First-principles data

* Te<sub>5</sub>Ti (Cmcm, #63): LDA (remark: doubtful) D(E) averaged from about 0.4 eV below to about 0.4 eV above E<sub>F</sub> 0.262 states/eV per atom
* CuPbSe<sub>3</sub>Yb (Cmcm, #63), substitutional silver impurity at the copper site (Ag<sub>Cu</sub>), 1 of 6 replaced: PBEsol D(E) averaged from about 0.4 eV below to about 0.4 eV above E<sub>F</sub> 2.270 states/eV per atom
* Mg3AuN (Pm-3m): rev-vdW-DF2 D(E) averaged from about 0.4 eV below to about 0.4 eV above E<sub>F</sub> 0.303 states/eV per atom
* Ba<sub>4</sub>O<sub>6</sub>Rh (I4/mmm, #139), neutral missing oxygen atom (V<sub>O</sub>) (next to 2 Rh), 33-site supercell: HSE06 (remark: doubtful: the result may owe much to the strain of another method's geometry) D(E) averaged from about 0.4 eV below to about 0.4 eV above E<sub>F</sub> 0.203 states/eV per atom
* beta1-AlCu<sub>3</sub> (Fm-3m, #225), substitutional magnesium impurity at the aluminum site (Mg<sub>Al</sub>), 1 of 8 replaced: HSE06 D(E) averaged from about 0.4 eV below to about 0.4 eV above E<sub>F</sub> 0.223 states/eV per atom
* Ca<sub>2</sub>In<sub>3</sub>Rh (R-3m, #166): r2SCAN D(E) averaged from about 0.4 eV below to about 0.4 eV above E<sub>F</sub> 0.488 states/eV per atom
* Ge<sub>5</sub>La<sub>8</sub>Te (I-4, #82), substitutional tin impurity at the germanium site (Sn<sub>Ge</sub>) (site 1 of 2), 1 of 10 replaced: optPBE-vdW D(E) averaged from about 0.4 eV below to about 0.4 eV above E<sub>F</sub> 0.769 states/eV per atom
* Mo<sub>3</sub>NS<sub>5</sub>Se<sub>6</sub>Ta<sub>3</sub>, freestanding sheet, intermediate pair: LDA (remark: doubtful: the cells may differ in a second way, such as a distortion that only some of them made, so their differences needn't come from the stated change) D(E) averaged from about 0.4 eV below to about 0.4 eV above E<sub>F</sub> 0.467 states/eV per atom
* C<sub>4</sub>Nb<sub>2</sub>TaV (R-3m, #166): LDA D(E) averaged from about 0.4 eV below to about 0.4 eV above E<sub>F</sub> 0.420 states/eV per atom
* Cu3Au-type MnNi<sub>3</sub>: OFR2 D(E) averaged from about 0.4 eV below to about 0.4 eV above E<sub>F</sub> 0.931 states/eV per atom, near-E<sub>F</sub> spin polarization 7.28 %, largest local magnetic moment (spin contribution) 3.337 μ_B [observed: ordered moment = 3.18 μB (for Mn, ordered alloy, average Mn moment)]
* Ir4Cu3O12 (Im-3): r2SCAN-L D(E) averaged from about 0.4 eV below to about 0.4 eV above E<sub>F</sub> 0.777 states/eV per atom
* Mg<sub>5</sub>NiPRh<sub>5</sub> (C2/m, #12), intermediate pair: PBEsol D(E) averaged from about 0.4 eV below to about 0.4 eV above E<sub>F</sub> 0.326 states/eV per atom, pair binding energy (negative = bound) -0.016 eV
* TiBr<sub>2</sub>I (No. 63), nickel-on-titanium substitution, substitution level 1/8: rVV10 (remark: doubtful: the cells may be in different spin or electronic states, so their differences needn't come from the stated change) D(E) averaged from about 0.4 eV below to about 0.4 eV above E<sub>F</sub> 0.855 states/eV per atom, near-E<sub>F</sub> spin polarization -7.39 %, total magnetic moment per cell 1.764 μ_B
* BiCuSr (P4/nmm, #129): r2SCAN-L D(E) averaged from about 0.4 eV below to about 0.4 eV above E<sub>F</sub> 0.146 states/eV per atom
* Ba2GaAl (R3m): HSE06 D(E) averaged from about 0.4 eV below to about 0.4 eV above E<sub>F</sub> 0.621 states/eV per atom
* W2TiMoTe8 (P-6m2): r2SCAN+rVV10 D(E) averaged from about 0.4 eV below to about 0.4 eV above E<sub>F</sub> 0.231 states/eV per atom
* Al<sub>4</sub>V<sub>5</sub> (I4/mmm, #139), substitutional niobium impurity at the vanadium site (Nb<sub>V</sub>) (next to 6 Al and 6 V), 1 of 15 replaced: r2SCAN D(E) averaged from about 0.4 eV below to about 0.4 eV above E<sub>F</sub> 0.608 states/eV per atom
* La<sub>2</sub>LiMgRh<sub>2</sub>Si<sub>4</sub> (C222, #21): r2SCAN+SOC D(E) averaged from about 0.4 eV below to about 0.4 eV above E<sub>F</sub> 0.572 states/eV per atom, ΔH<sub>mix</sub> relative to MgLaRhSi<sub>2</sub> (I-4m2) and LiLaRhSi<sub>2</sub> (I-4m2) 12.22 meV/atom
* Au<sub>2</sub>BaGa<sub>2</sub> (P4/nmm, #129), substitutional aluminum impurity at the gallium site (Al<sub>Ga</sub>) (4-fold site), 1 of 16 replaced: r2SCAN D(E) averaged from about 0.4 eV below to about 0.4 eV above E<sub>F</sub> 0.517 states/eV per atom
* Ge2Si7C (Cm): HSE06 D(E) averaged from about 0.4 eV below to about 0.4 eV above E<sub>F</sub> 0.025 states/eV per atom
* W3Pd13 (Amm2), Hf substituting for W (next to 11 Pd and 1 W), 1 in 6: HSE06 D(E) averaged from about 0.4 eV below to about 0.4 eV above E<sub>F</sub> 0.481 states/eV per atom
* Hf3Zr4N7 (R3), S substituting for N (site 2 of 3), 1 in 14: OFR2 D(E) averaged from about 0.4 eV below to about 0.4 eV above E<sub>F</sub> 0.343 states/eV per atom
* 1T-TiSe2 (P-3m1), Y substituting for Ti, 1 in 9: r2SCAN+rVV10 D(E) averaged from about 0.4 eV below to about 0.4 eV above E<sub>F</sub> 0.202 states/eV per atom
* NiPV (P-62m, #189), substitutional oxygen impurity at the phosphorus site (O<sub>P</sub>) (3-fold site), 1 of 9 replaced: PBEsol D(E) averaged from about 0.4 eV below to about 0.4 eV above E<sub>F</sub> 0.945 states/eV per atom